{"formula": "CuNdO2", "sg": "P6_3/mmc", "xc": "r²SCAN", "remark": "4f moments left out", "net spin moment [μB/atom]": 0.00}